Computed values

formula  space group  system  theory  remark  result
cubic silicon  Fd-3m, #227  substitutional V on the Si site at the 90° Shockley partial dislocation, Burgers vector 1/6⟨112⟩, line along ⟨110⟩, glide plane (111), core structure: glide set, with the single-period reconstruction, one defect per 15.4 Å of line  HSE06 on r2SCAN geometries  not checked against measurements  most stable charge state at the dislocation core with the Fermi level at mid-gap 0.00 e; lowest-formation-energy charge state in the bulk crystal, E<sub>F</sub> at midgap -1 e; charge transition level ε(0/-1) at the dislocation core, relative to the bulk VBM 0.59 eV; (0/-1) transition level above the bulk valence band maximum for the defect in bulk material 0.23 eV
an extra Mg atom in hydrogenated amorphous carbon (a-C:H) with 36% H  -  Fermi level at mid-gap  HSE06 on r2SCAN geometries  not checked against measurements; the glass is a bond-switching model; no lower charge was tried  equilibrium charge state 0.00 e
an extra W atom in hydrogenated amorphous silicon carbonitride (SiCN:H) with 21% H  -  Fermi level at mid-gap  r2SCAN+rVV10 on r2SCAN geometries  not checked against measurements; the glass is a bond-switching model; no lower charge was tried; the guest binds to a flaw of the glass in some cells  equilibrium charge state 0.00 e
cubic gallium phosphide  F-43m, #216  P-core undissociated 60° dislocation with As on the Ga site,, Burgers vector 1/2⟨110⟩, line along ⟨110⟩, glide plane (111), core structure: glide set, with a 5/7 ring and a single period, one defect per 15.4 Å of line  HSE06 on r2SCAN geometries  not checked against measurements  most stable charge state at the dislocation core with the Fermi level at mid-gap 0.00 e; lowest-formation-energy charge state in the bulk crystal, E<sub>F</sub> at midgap 1 e; charge transition level ε(+2/0) at the dislocation core, relative to the bulk VBM 1.03 eV; (+2/+1) transition level above the bulk valence band maximum for the defect in bulk material 0.80 eV; (+1/0) transition level above the bulk valence band maximum for the defect in bulk material 1.19 eV; (0/-1) transition level above the bulk valence band maximum for the defect in bulk material 2.19 eV